Calculated properties

| compound | case | functional | remark | ΔH_298K for the reaction [eV] |
|---|---|---|---|---|
| reaction Ru(cymene)(tmm)(g) + 28 O3(g) → Ru(s) + 14 CO2(g) + 10 H2(g) + 28 O2(g) | cymene: p-cymene, tmm: trimethylenemethane | ωB97M(2) with measured sublimation enthalpies | the same calculation in ωB97M-V missed its lab check | -109.13 |
| reaction TiI4(g) + 10/3 SiH3CH3(g) → TiSi2(s) + 4/3 SiI3CH3(g) + 4 H2(g) + 2 CH4(g) | - | ωB97M(2) with measured sublimation enthalpies and rev-vdW-DF2's formation energy of the solid | the same calculation in ωB97M-V missed its lab check | -1.19 |
| reaction MoF6(g) + 2 NH3(g) → Mo(s) + N2(g) + 6 HF(g) | - | ωB97M(2) with measured sublimation enthalpies | the same calculation in ωB97M-V missed its lab check | 0.81 |
| reaction Ir(CH2CHCH2)3(g) + AlH(CH3)2(g) → IrAl(s) + 11/2 C2H4(g) | - | ωB97M(2) with measured sublimation enthalpies and rev-vdW-DF2's formation energy of the solid | the same calculation in ωB97M-V missed its lab check | -0.51 |
| the reaction Co(acac)3(g) + Si2Cl6(g) + 15/2 H2(g) → CoSi2(s) + 2 CH2CO(g) + 5 C2H4(g) + CO(g) + 6 HCl(g) + 3 H2O(g) | acac: acetylacetonate | ωB97M(2) with measured sublimation enthalpies and rev-vdW-DF2's formation energy of the solid | the same calculation in ωB97M-V missed its lab check | 8.63 |
| the reaction Ni(Me-amd)2(g) + 2/3 Si3H8(g) → NiSi2(s) + HMe-amd(g) + CH3NCCH2(g) + CH2NH(g) + 8/3 H2(g) | HMe-amd: N,N'-dimethylacetamidine, Me-amd: N,N'-dimethylacetamidinate | ωB97M-V with measured sublimation enthalpies and rev-vdW-DF2's formation energy of the solid | this method missed its lab check | -0.36 |
| reaction Rh(acac)(cod)(g) + 53/2 N2O(g) → Rh(s) + 13 CO2(g) + 7 H2(g) + 53/2 N2(g) + 5/2 H2O(g) | acac: acetylacetonate, cod: 1,5-cyclooctadiene | CCSD(T) with measured sublimation enthalpies | - | -79.88 |
| reaction Ir(MeCp)(cod)(g) + 5 HCHO(g) → Ir(s) + 19/6 cyclo[C(CH2)CHCHCHCH](g) + 5 H2O(g) | cod: 1,5-cyclooctadiene | ωB97M-V with measured sublimation enthalpies | this method missed its lab check | -1.34 |
| reaction 15 AlH3(N(CH3)3)(g) + 2 IrF6(g) → Ir2Al9(s) + 6 AlHF2(g) + 15 N(CH3)3(g) + 39/2 H2(g) | - | ωB97M-V with measured sublimation enthalpies and rev-vdW-DF2's formation energy of the solid | this method missed its lab check | -31.97 |
| the reaction Ru(acac)2(CO)2(g) + 6 Al(CH3CH(CH2)CH3)3(g) → RuAl6(s) + 2 CH3CCC(CH3)O(g) + 7 CH3CH(CH3)CH3(g) + 11 CH3C(CH2)CH3(g) + 2 CO(g) + H2(g) + 2 H2O(g) | acac: acetylacetonate | CCSD(T) with measured sublimation enthalpies and rev-vdW-DF2's formation energy of the solid | - | 5.03 |
| reaction 2 Ru(dmbd)(CO)3(g) + Si3H8(g) → Ru2Si3(s) + 6 C2H2(g) + 6 CO(g) + 8 H2(g) | dmbd: 2,3-dimethylbutadiene | ωB97M(2) with measured sublimation enthalpies and rev-vdW-DF2's formation energy of the solid | the same calculation in ωB97M-V missed its lab check | 14.42 |
| reaction TaBr5(g) + 9 SiH2I2(g) → TaSi2(s) + 9/2 SiI4(g) + 5/2 SiBr2(g) + 9 H2(g) | - | ωB97M-V with measured sublimation enthalpies and rev-vdW-DF2's formation energy of the solid | this method missed its lab check | 1.37 |
| reaction 7 Al(CH3)3(g) + TiI4(g) → Al3Ti(s) + 4 AlI(g) + 21 CH3(g) | - | CCSD(T) with measured sublimation enthalpies and rev-vdW-DF2's formation energy of the solid | - | 40.16 |
| the reaction W(CO)6(g) + Si2H6(g) → WSi2(s) + 6 CO(g) + 3 H2(g) | - | ωB97M-V with measured sublimation enthalpies and rev-vdW-DF2's formation energy of the solid | this method missed its lab check | 0.80 |
| reaction Ni(CH2CHCH2)2(g) + AlI3(g) → NiAl(s) + 3 C2H2(g) + 1/2 H2(g) + 3 HI(g) | - | CCSD(T) with measured sublimation enthalpies and rev-vdW-DF2's formation energy of the solid | - | 6.89 |
| reaction [NiCl2]2(g) + 4 SiHCl3(g) → Ni2Si(s) + 3 SiCl4(g) + 4 HCl(g) | - | ωB97M-V with measured sublimation enthalpies and rev-vdW-DF2's formation energy of the solid | this method missed its lab check | -2.78 |